## HfMn2As2 (I4/mmm)
PBEsol results
calculated energy gap: 0.00 eV

## CdOZr₃ (Cmcm)
PBEsol results
density of states within about 0.2 eV of the Fermi energy: 0.689 states/eV per atom
Hill shear modulus: 64.26 GPa
aggregate Young's modulus Y (VRH): 166.1 GPa
isotropic Poisson ratio (VRH): 0.292
speed of sound (longitudinal, polycrystalline): 5.388 km s⁻¹
polycrystalline shear wave velocity: 2.920 km s⁻¹

## Ca₃FeRuSe₈ (R3m)
r2SCAN results
density of states within about 0.4 eV of the Fermi energy: 0.426 states/eV per atom
spin polarization near EF: 8.03 %
largest atomic spin magnetic moment: 3.188 μB

## AsCd₆K₃P₅Rb₃ (P31m)
LDA results
remark: doubtful: it includes the strain energy of another functional's geometry
ΔHf: -0.36 eV/atom

## CrF₆Sr (R3̄m)
PBEsol+SOC results
magnetic moment per atom: 0.25 μB per atom

## Al₃Sb₂Se (Immm)
LDA results
calculated energy gap: 0.00 eV

## CoPd₇Si₂ (I4/mmm)
MACE-MPA-0 (machine-learned potential) results
bulk modulus: 150 GPa

## Co₂Ni₃Pd₃ (P2/m), +2% [010] uniaxial strain
EAM (force field) results
ΔE vs. the undeformed cell: 1.938 meV/atom
longitudinal stress in uniaxial tension (+) or compression (−): 2.334 GPa